[HSE06 on r²SCAN geometries] low-density amorphous InGaZnO₄ (5.53 g/cm³), O atom (bonded to 2 In and 1 Ga; to 2 In and 2 Ga without the defect; 2.48 Å from the defect) at an O vacancy (charge +2; the missing O was bonded to 2 In and 1 Zn; nearest metals In at 2.2 Å, In at 2.4 Å, Zn at 2.6 Å, Zn at 3.7 Å and Zn at 3.7 Å) (remark: such values missed their lab check; a learned potential made the glass): C_Q(¹⁷O) = -5.06 MHz